We ran HSE06-D3(BJ) on r²SCAN+rVV10 geometries on one O2 molecule on free-standing monolayer h-BN with a triangular 16-atom hole (ten B and six N) whose 12 rim atoms are replaced by O (the relaxed defect's two sides differ, and one is called the upper, in its physisorption well on the upper side) and found that its total magnetic moment is 2 Bohr magnetons and its computed band gap at Γ for a periodic sheet of 112 atoms is 4.87 eV. We ran rev-vdW-DF2 on r²SCAN+rVV10 geometries on one N atom on free-standing monolayer h-BN with a four-atom hole (one N and its three neighbours) whose 6 rim atoms each carry one H (where it lands) (remark: bonds of the sheet break open) and found that its total magnetic moment is 1 Bohr magnetons. When a Si dangling bond (backed by three Si, a centre of the Pb family) with added S near the interface of interface model 3 of SiO2 on Si(001) (0.9 Å into the Si from interface 1) is calculated with HSE06 hybrid DFT (remark: one site in one model; the passivant also bonds to other atoms; its rebonding leaves an atom further out short of a bond), the net spin polarization N↑ − N↓ in charge state +1 is 0.00 Bohr magnetons, the shortest bond distance from the S atom, to a neighbouring Si, charge state +1 is 2.097 Å and the Q(S) from IAO analysis, charge state +1 is -0.38 e. When interstitial H near the interface of amorphous HfO2 on amorphous In2O3 (0.9 Å into the amorphous In2O3 from interface 1, bonded to 1 O at charge +1, bonded to 2 In at charge -1) is calculated with HSE06 hybrid DFT (remark: one site in one model; its depth differs with its charge), the net spin polarization N↑ − N↓ in charge state -1 is 0.00 Bohr magnetons, the shortest bond distance from the H atom, to a neighbouring In, charge state -1 is 1.944 Å and the Q(H) from IAO analysis, charge state -1 is -0.20 e. When an O vacancy with added H near the interface of monoclinic HfO2(001) on amorphous SiO2 (0.8 Å into the monoclinic HfO2 from interface 2) is calculated with HSE06 hybrid DFT (remark: one site in one model; the passivant doesn't stay bonded at the defect), the net spin polarization N↑ − N↓ in charge state +2 is 1 Bohr magnetons, the shortest bond distance from the H atom, to a neighbouring O, charge state +2 is 0.971 Å, the Q(H) from IAO analysis, charge state +2 is 0.40 e and the max. Hirshfeld spin per atom (Hf, q = +2) is 0.52 Bohr magnetons. When a Si dangling bond (backed by three Si) with added F near the interface of HfO2/SiO2 on Si(001) (0.6 Å into the Si from interface 1, the upper (001) face of Si against SiO2) is calculated with HSE06 hybrid DFT (remark: one site in one model), the net spin polarization N↑ − N↓ in charge state 0 is 0.00 Bohr magnetons, the shortest bond distance from the F atom, to a neighbouring Si, charge state 0 is 1.609 Å and the Q(F) from IAO analysis, charge state 0 is -0.54 e. We ran HSE06 hybrid DFT on N occupying a lattice site of Si with additional H near the interface between a film of Si3N4 and its Si(001) substrate (9.0 Å into the Si from interface 2) (remark: one site in one model; the passivant doesn't stay bonded at the defect) and found that its net spin polarization N↑ − N↓ in charge state 0 is 0.00 Bohr magnetons. When Mg_Al near the a-Al2O3/a-InGa3Zn2O8 interface (0.0 Å into the amorphous InGa3Zn2O8 from interface 1, at a site bonded to 5 O) is calculated with HSE06 hybrid DFT (remark: one site in one model), the net spin polarization N↑ − N↓ in charge state 0 is 1 Bohr magnetons, the shortest bond distance from the Mg atom, to a neighbouring O, charge state 0 is 1.870 Å, the Q(Mg) from IAO analysis, charge state 0 is 1.70 e and the max. Hirshfeld spin per atom (O, q = 0) is 0.49 Bohr magnetons. We ran HSE06 hybrid DFT on O-site C with added H close to the a-HfO2/a-InGa3Zn2O8 interface (0.1 Å into the amorphous HfO2 from interface 1) (remark: one site in one model) and found that its net spin polarization N↑ − N↓ in charge state -1 is 0.00 Bohr magnetons. We ran HSE06 hybrid DFT on substitutional nitrogen on the silicon site in the vicinity of the polar-face 4H-SiC/SiO2 interface (0.6 Å into the 4H-SiC from interface 2, the C face, (000-1), of 4H-SiC against SiO2, at a site bonded to 4 C) (remark: one site in one model) and found that its net spin polarization N↑ − N↓ in charge state -3 is 0.00 Bohr magnetons, its shortest bond distance from the N atom, to a neighbouring C, charge state -3 is 1.453 Å and its Q(N) from IAO analysis, charge state -3 is -0.80 e. When an N dangling bond back-bonded to two Si with H added, near the interface of Si3N4 with the polar faces of GaN (5.4 Å into the amorphous Si3N4 from interface 1, the Ga face, (0001), of GaN against Si3N4) is calculated with HSE06 hybrid DFT (remark: one site in one model), the net spin polarization N↑ − N↓ in charge state 0 is 0.00 Bohr magnetons. We ran HSE06 hybrid DFT on Sn_In near the a-HfO2/a-In3GaZn2O8 interface (1.8 Å into the amorphous In3GaZn2O8 from interface 2, at a site bonded to 6 O) (remark: one site in one model) and found that its net spin polarization N↑ − N↓ in charge state +1 is 0.00 Bohr magnetons, its shortest bond distance from the Sn atom, to a neighbouring O, charge state +1 is 2.103 Å and its Q(Sn) from IAO analysis, charge state +1 is 1.71 e.